- MgCd3Se2Te2 in Amm2: GGA-PBEsol elastic Debye temperature 175.3 K
- CdHgSTe in Pm: GGA-PBEsol elastic Debye temperature 155.9 K
- cotunnite (lead chloride), at 2 GPa: r²SCAN elastic Debye temperature 173.7 K [experiment: PbCl2 (orthorhombic, Pnma) at ambient pressure: Debye temperature = 148.7 K (single crystal, 298 K, from elastic constants, isotropic Hill average from single-crystal elastic constants, Brillouin scattering)]
- TlInCl2F4 in C2/m: GGA-PBEsol elastic Debye temperature 219.7 K
- Sr2IrH5 in I4mm: GGA-PBEsol elastic Debye temperature 313.6 K
- Al4PAs2Sb in I-4: GFN1-xTB (tight binding) elastic Debye temperature 319.4 K
- In3AlSb3As in Cm: GGA-PBEsol elastic Debye temperature 219.9 K
- Ca2SeF2 in I4/mmm: GGA-PBEsol elastic Debye temperature 353.0 K
- Y4GaPS2 in P2/m: GGA-PBEsol elastic Debye temperature 375.4 K
- SrCa3Ru4P4 in I4mm: PET-OMat-S (machine-learned potential) elastic Debye temperature 348.4 K
- IrPtAl2 in Cmme: PET-OMAD-S (machine-learned potential) elastic Debye temperature 350.6 K
- Ta2Ti4CN2 in C2: GGA-PBEsol elastic Debye temperature 528.2 K
- CsCd2 in Imma: GGA-PBEsol elastic Debye temperature 114.1 K
- SrZn2Y in Fm-3m: GGA-PBEsol elastic Debye temperature 259.8 K
- V2GaC in R3m: GGA-PBEsol elastic Debye temperature 662.1 K
- BeSnPAs in I212121: GGA-PBEsol elastic Debye temperature 379.2 K
- RbAuS in Cmcm: r²SCAN elastic Debye temperature 125.3 K
- TiRh2Zn in P4/mmm: HSEsol elastic Debye temperature 448.9 K
- ordered Sc0.625In0.375N in Pmmm: GGA-PBEsol elastic Debye temperature 668.2 K
- Mo2Ru in I4/mmm: GGA-PBEsol elastic Debye temperature 353.7 K
- Ba2CuNiGe6 in Amm2: GGA-PBEsol elastic Debye temperature 315.5 K
- CsIrSe2 in R3m: GGA-PBEsol elastic Debye temperature 233.2 K
- In2GaAl3P6 in C222: PET-MAD-S 1.6 (machine-learned potential) elastic Debye temperature 397.5 K
- CdGa4P4Se in R3m: GGA-PBEsol elastic Debye temperature 357.4 K
- RbLuIn2I6 in R3: r²SCAN elastic Debye temperature 59.53 K
- Cs2SiCl5Br in I4mm: GGA-PBEsol elastic Debye temperature 143.4 K
- Mg2Zn4Se5Te in P3: GGA-PBEsol elastic Debye temperature 242.6 K
- Al3AsSb2 in Imm2: PET-MAD-S 1.6 (machine-learned potential) elastic Debye temperature 307.1 K
- Mg3Zn3HfO8 in C2/m: GGA-PBEsol elastic Debye temperature 521.1 K
- NbRuGe in P-6m2: HSE elastic Debye temperature 430.1 K
- NbPt3 in P4/mmm: GGA-PBEsol elastic Debye temperature 318.6 K
- Rb2Te5 in C2/m: r²SCAN elastic Debye temperature 124.7 K